Computed values

formula; space group; functional; calculated band-gap energy [eV]
rhombohedral potassium lanthanum bismuth oxide (K4La3BiO8); R-3m, No. 166; r2SCAN; 3.62